{"compound": "amorphous-phase InGaZnO₄", "system": "O atom (bonded to 1 In, 1 Ga and 1 Zn; 2.78 Å from the defect) at interstitial H (charge -1; as a hydroxyl; nearest metals Ga at 2.2 Å, Ga at 2.5 Å, Ga at 2.7 Å, Zn at 2.8 Å and In at 3.0 Å)", "method": "r2SCAN meta-GGA", "remark": "such values missed their lab check; a learned potential made the glass; metals trap two of the electrons, and in HSE06 such forms are almost never as stable as charge +1; includes a lasting rearrangement of the glass; the sign means little, as η is near 1", "¹⁷O C_Q [MHz]": -3.92, "η (EFG)": 0.94}
{"compound": "Cl-terminated α-cristobalite SiO₂(101) (4.9 Cl/nm²)", "system": "full inhibitor layer of aniline (bound by aniline + Cl* → C6H6N* + HCl), 1.63 nm² cell, 4.9 molecules per nm²", "method": "r2SCAN+rVV10", "remark": "this method missed its lab check on layers' densities and losses; this layer may not form", "mean energy of reaction per molecule [eV]": -0.03, "energy change on re-adsorption of the most loosely bound inhibitor molecule [eV]": -0.12}
{"compound": "gaseous GaClBr2", "system": "name: dibromochlorogallium", "method": "ωB97X-D3(BJ)", "distance between the gallium and chlorine atoms [Å]": 2.113, "central atom–ligand distance d(Ga–Br) [Å]": 2.247, "bromine–gallium–bromine angle [deg]": 121, "bromine–gallium–chlorine angle [deg]": 120}
{"compound": "gas-phase reaction WI3 → WI2 + I", "method": "CCSD(T)//PBE0-D3(BJ)", "DH_298 (bond dissociation enthalpy) [kJ mol⁻¹]": 293.2}